HISS predicts that C10H6B2F4N4 (C2/m) has a calculated band gap of 5.40 eV.